DFT results

We ran BEEF-vdW on Li2AgCu2 (I4/mmm) (remark: doubtful: the cell and its end members may not have kept one structure) and found that its ΔE_mix vs. I4/mmm Ag3Cu2 and I4/mmm Li3Cu2 is -107.2 meV/atom.
We ran PBEsol on Li5AgCu4 (Cmmm) (remark: doubtful: the cell and its end members may not have kept one structure) and found that its ΔE_mix vs. I4/mmm Ag3Cu2 and I4/mmm Li3Cu2 is -61.40 meV/atom.